1. bare Ge(100), with buckled dimers (p(2×2)), O atom (in C5MoO5; bonded to C; one of 5 alike) of reacted Mo(CO)6 (split into C5MoO5 (on Ge) and CO (on Ge)), coverage 0.78 per nm²: PBEsol ΔSCF on r2SCAN+rVV10 geometries (remark: not checked against measurements; other products may be lower; less sure, as electrons probably drifted into a level that the hole pulls down) core-level O 1s binding-energy shift (relative to O bonded to C in gaseous hexacarbonylmolybdenum) -2.03 eV
2. amorphous oxide of Ga and Zn in the atomic ratio 1:1, O atom (neighbours Ga at 1.81 Å (which has 4 O), Ga at 1.93 Å (5 O), Zn at 1.94 Å (4 O)), pristine, quenched model 2: HSE06 ΔSCF on r2SCAN geometries (remark: not checked against measurements; a learned potential made the glass) O 1s XPS binding energy shift vs. the mean over O atoms in the defect-free film -0.26 eV
3. amorphous oxide of In and Zn in the atomic ratio 1:3, O atom (neighbours Zn at 1.93 Å (which has 3 O), Zn at 2.00 Å (4 O), In at 2.09 Å (5 O), In at 2.13 Å (6 O); 2.77 Å from the defect) at an O vacancy holding one H (charge +1; as H on metal; the missing O was bonded to 2 In and 2 Zn; nearest metals Zn at 1.8 Å, Zn at 2.3 Å, In at 2.5 Å, In at 2.6 Å and Zn at 2.8 Å): LAK ΔSCF on r2SCAN geometries (remark: not checked against measurements; a learned potential made the glass; without the cell's charged background, about 0.2 eV higher per unit of positive charge) O 1s XPS binding energy shift vs. the mean over O atoms in the defect-free film -0.21 eV
4. SiO2 on the polar faces of 4H-SiC, O atom (bonded to 1 C at 1.48 Å and 1 Si at 1.69 Å with an angle of 120°; 5.1 Å from the defect's centre; 0.6 Å into the amorphous SiO2 from the interface at the C face (000-1) of 4H-SiC) at an O vacancy (charge 0; 1.7 Å into the amorphous SiO2 from the interface at the C face (000-1) of 4H-SiC) in a stack: HSE06 ΔSCF (remark: atoms' shifts narrowly missed their lab check; one small model of the interface) O 1s BE shift vs. the same atom without the defect -0.01 eV
5. α-cristobalite SiO2(101) with 4.9 single silanols per nm², O atom (in Cl3GaHHfO2; bonded to H and Ga; accepting an H bond from O) of the adsorbed product of the step Ga-O-H* + HfCl4 → Ga-O-HfCl3* + HCl (earlier: GaMe3 binds at O-H and loses Me as CH4, then H2O replaces the grafted group's Me with OH, releasing CH4 (twice)), coverage 0.61 per nm²: r2SCAN ΔSCF on r2SCAN+rVV10 geometries (remark: not checked against measurements; the product may have lower forms) O 1s core-level shift with respect to O bound to 2 H atoms in gaseous H2O -2.04 eV, ΔBE_initial(O 1s) vs. O bonded to 2 H in H2O(g) 0.30 eV, core-hole screening part of the O 1s CLS relative to O coordinated to 2 H in an isolated H2O molecule -2.34 eV
6. amorphous InGaZnO4 quenched at 270 K/ps, O atom (neighbours Zn at 1.98 Å (which has 5 O), In at 2.05 Å (4 O), In at 2.13 Å (5 O); 2.74 Å from the defect) at interstitial H (charge -1; as H on metal; nearest metals Zn at 1.7 Å, In at 1.9 Å, Ga at 2.9 Å, In at 3.1 Å and Ga at 3.5 Å): HSE06 ΔSCF on r2SCAN geometries (remark: not checked against measurements; a learned potential made the glass; usually not the lowest form at this charge; includes a lasting rearrangement of the glass; without the cell's charged background, about 0.2 eV higher per unit of positive charge) O 1s XPS binding energy shift vs. the mean over O atoms in the defect-free film -1.11 eV
7. clean Si(100)-p(2×2) with buckled dimers, O atom (bonded to C, and to Si of the surface) of intact adsorbed CO2, coverage 0.85 × 10¹⁴ cm⁻²: PBEsol ΔSCF on r2SCAN+rVV10 geometries (remark: not checked against measurements) O 1s binding energy shift relative to O bonded to C in gas-phase CO2 -4.84 eV
8. amorphous In-Ga-Zn-O (In:Ga:Zn = 1:3:6), O atom (neighbours Ga at 1.87 Å (which has 4 O), Ga at 1.91 Å (4 O), Ga at 1.91 Å (4 O)), pristine, quenched model 3: LAK ΔSCF on r2SCAN geometries (remark: not checked against measurements; a learned potential made the glass) O 1s XPS binding energy shift vs. the mean over O atoms in the defect-free film 0.82 eV
9. amorphous In-Ga oxide (In:Ga = 3:1), O atom (of a hydroxyl; neighbours In at 2.21 Å (which has 6 O), In at 2.25 Å (6 O), In at 2.41 Å (7 O); H at 0.973 Å; 0.97 Å from the defect) at interstitial H (charge +1; as a hydroxyl; nearest metals In at 2.7 Å, In at 2.8 Å, In at 2.8 Å, Ga at 3.0 Å and In at 3.2 Å): r2SCAN ΔSCF (remark: a learned potential made the glass; includes a lasting rearrangement of the glass; without the cell's charged background, about 0.2 eV higher per unit of positive charge) O 1s XPS binding energy shift vs. the mean over O atoms in the defect-free film 1.45 eV
10. β-Ga2O3 (C2/m), interstitial N, charge +3, atom: O with 1 N at 1.39 Å and 1 Ga at 1.96 Å, 1.4 Å from the defect: PBEsol ΔSCF on r2SCAN geometries (remark: such values missed their lab check; metastable, as the same atoms form a lower defect) ΔEB(O 1s) relative to the same site in the perfect lattice 3.48 eV, O 1s core-level binding energy shift relative to the average over O sites in the perfect crystal 3.26 eV
11. all-amorphous Al2O3-on-InGa3Zn2O8 stack, O atom (bonded to 1 Ga at 1.87 Å, 1 Hf at 1.97 Å and 1 Zn at 2.01 Å; bonded to the added Hf; 1.4 Å into the amorphous InGa3Zn2O8 from the interface) at Hf on Ga's site with added H (charge +2; 2.5 Å into the amorphous InGa3Zn2O8 from the interface) in a stack: HSE06 ΔSCF (remark: atoms' shifts narrowly missed their lab check; one small model of the interface; includes a wider rearrangement of the stack) O 1s BE shift vs. the same atom without the defect 0.27 eV
12. amorphous In-Ga-Zn-O (In:Ga:Zn = 2:1:3), O atom (neighbours Ga at 1.93 Å (which has 4 O), Zn at 2.02 Å (3 O), Zn at 2.13 Å (4 O), In at 2.14 Å (5 O); 2.79 Å from the defect) at an O vacancy holding one H (charge +1; as H on metal; the missing O was bonded to 1 In, 1 Ga and 2 Zn; nearest metals Ga at 1.8 Å, Zn at 2.0 Å, Zn at 2.4 Å, In at 2.6 Å and Zn at 3.5 Å): HSE06 ΔSCF on r2SCAN geometries (remark: not checked against measurements; a learned potential made the glass; without the cell's charged background, about 0.2 eV higher per unit of positive charge) O 1s XPS binding energy shift vs. the mean over O atoms in the defect-free film 0.77 eV